Simulation summary

Within PBEsol (partly with r²SCAN force constants) + T-matrix and Boltzmann transport, Cᵢ in zinc-blende boron phosphide in F4̄3m, cubic (neutral charge state, defect density 1×10²⁰ cm⁻³) (remark: the same calculation in r2SCAN missed its lab check; from a small supercell, whose images affect the defect strongly; the force constants are rough) is found to have a k_L (T = 200 K) of 166 W/mK, a k_L (T = 400 K) of 92.2 W/mK and a k_L (T = 600 K) of 68.9 W/mK.
Within ωB97M-V/C-PCM//B3LYP-D4, aqueous Si-N scission with F⁻ as the etching species (SiF₃-N(CH₃)SiH₃ cluster for SiCN) (3 additional explicit water molecules, 1 M etchant, associative mechanism) (remark: this method missed its lab check) is found to have a Gibbs free energy of the fourth transition state (Si-N bond cleavage) relative to the separated reactants at 25 °C of -40.8 kJ mol⁻¹ and a Gibbs free energy of the product complex relative to the separated reactants at 25 °C of -58.0 kJ mol⁻¹.
Within r²SCAN+rVV10, the reaction SiH2Br2(g) → SiH2Br* + Br* (dissociative adsorption; SiH2Br goes to the Ge rest atom and Br to the Ge adatom) at an adatom and the nearest rest atom (bare Ge and bare Ge) on clean Ge(111)-(2×2) with adatoms (1.66 nm² surface cell) is found to have a zero-point correction to E_a from the adsorbed state of -0.01 eV, a zero-point vibrational contribution to the energy of the activated complex, relative to the separated reactants of 0.00 eV, a zero-point energy correction to the adsorption energy before reaction of 0.00 eV and a zero-point energy correction to the reaction energy from the separated reactants to the product of 0.01 eV.
Al on Hf's site next to N on O's site in HfO2 in Pca21 (charge -1, spin 1/2, on the O site with 3 Hf at a mean 2.10 Å, about C1 symmetry, nucleus: O with 1 Al at 1.99 Å and 2 Hf at 2.01 to 2.12 Å, 2.63 Å from the atom with the most spin) was studied in PBEsol on HSE06 geometries (remark: the electron may be partly the host's own; the sign means little, as η is near 1), where its ¹⁷O NQCC equals 1.23 MHz.
Within r²SCAN+rVV10, the reaction Ga(C2H5)3(g) → Ga(C2H5)2* + C2H5* (dissociative adsorption; Ga(C2H5)2 goes to the P atom and C2H5 to the Ga atom) at the two atoms of one dimer (bare Ga and bare P) on clean GaP(001)-2×4 with mixed dimers (2.36 nm² cell) is found to have a r(Ga-P), bond formed, in the product geometry of 2.30 Å and a r(C-Ga), bond formed, in the product geometry of 2.00 Å.
Within DFT (PBEsol), manganese cluster (n = 2) on a bare GaAs(110) substrate (most stable cluster geometry obtained, surface reaction not included) (remark: the same calculation in r2SCAN+rVV10 missed its lab check; an atom lies within the surface; the heaped form may be barely stable, or a saddle) is found to have an energy gain per atom on clustering of isolated adatoms (positive if clustering is favourable) of 0.31 eV, an energy cost of splitting off one atom as an isolated adatom of 0.63 eV and a per-atom atomisation energy of the adsorbed cluster into gas-phase atoms, leaving the clean slab of 2.91 eV.
Ir_Si in zircon-type hafnium orthosilicate was studied in hybrid DFT (HSE06), where its zero-phonon line for hole capture in charge state -1 equals 3.85 eV, its relaxation energy for hole capture in charge state -1 equals 0.84 eV, its average phonon energy ⟨ħω⟩ for hole trapping at a defect of charge -1 equals 84 meV, its lower-bound estimate of the Huang–Rhys parameter S for hole trapping in charge state -1 equals 10.0, its classical activation barrier to radiationless hole capture at a centre of charge -1 equals 2.70 eV and its E_em (radiative h⁺ capture, initial charge -1) equals 3.01 eV.
Within harmonic transition-state theory on r²SCAN+rVV10//rev-vdW-DF2, Pt(CO)₂(ads) → Pt(CO)(ads) + CO(ads) on Pt(111) (remark: the same calculation in rev-vdW-DF2 missed its lab check on barriers) is found to have a log10(k_f/s⁻¹) at 200 °C of 11.2, a log10(k_f/s⁻¹) at 300 °C of 11.5, a log10(k_f/s⁻¹) at 400 °C of 11.7 and a log₁₀(k_−1/s⁻¹), reverse step, per site with θ = 1 for each reacting adsorbate, T = 300 °C of 9.7.
Within rev-vdW-DF2, an antiparallel bilayer of CdI2-type ZnCl2 on PtS2 in AbC BaC stacking (sites lettered from the bottom, anions in capitals, strained to a common lattice) (remark: not checked against measurements) is found to have a valence-band maximum (VBM) vs. vacuum above the slab of -6.404 eV and a conduction band edge with respect to the vacuum level above the slab of -4.667 eV.
The F_O-V_Si associate in zircon (ZrSiO₄) (charge 0, spin 1/2, about Cs symmetry, nucleus: Si with 4 O at 1.62 to 1.64 Å, 3.38 Å from the atom with the most spin) was studied in r²SCAN on HSE06 geometries, where its site spin magnetisation (Voronoi-cell integration) equals 0.000 electrons.
Within DD-PBE0 on HSE06 geometries, the Sc_Si-Ti_Si associate in 4H-silicon carbide (4H host, spin-1/2 pair with charge 0 on two quasi-cubic silicon sites, roughly C1 symmetry) is found to have a total spin population on the C atoms of 0.86 electrons, a total spin population on the Sc atoms of 0.10 electrons, a total spin population on the Si atoms of 0.04 electrons and a total spin population on the Ti atoms of 0.00 electrons.
Within LAK on r²SCAN geometries, an O atom (bonded to 1 Ga and 3 Zn; 3.29 Å from the defect) at an O vacancy (charge +2; the missing O was bonded to 2 Ga and 2 Zn; nearest metals Zn at 2.1 Å, Ga at 2.2 Å, Ga at 2.5 Å, Zn at 2.6 Å and Zn at 3.1 Å) in a-GaZnO (Ga:Zn = 1:2) (remark: such values missed their lab check; a learned potential made the glass; includes a lasting rearrangement of the glass) is found to have a NQCC C_Q for ¹⁷O of 2.98 MHz.